Compound	Space group	System	Functional	Remark	Result
Ti2TaMoRh2	P4mm	with the lattice vectors of Ti2TaMoCu2	HSE06	-	density of states within about 0.2 eV of the Fermi level 0.653 states/eV per atom
Nb2CSe2	R-3m	-	optB88-vdW	doubtful: the average over energy may be far from the value at the Fermi level itself, and can even change the other way	density of states within about 0.2 eV of the Fermi level 0.232 states/eV per atom
zirconium monosulfide	P4/nmm	-2% axial strain in the [100] direction	r2SCAN	-	density of states within about 0.2 eV of the Fermi level 0.629 states/eV per atom; mean Fermi velocity 4.687 10⁵ m/s; energy relative to the unstrained cell 1.827 meV/atom; uniaxial stress, positive in tension -1.681 GPa
Sc4AuAg2Al	R-3m	on the lattice of Sc4AuAg2In	HSE06	-	density of states within about 0.2 eV of the Fermi level 0.571 states/eV per atom; shear modulus (Hill average) 37.72 GPa; Young's modulus (Hill average) 97.48 GPa; elastic constant C11 138.4 GPa; elastic constant C12 55.28 GPa; elastic constant C13 39.68 GPa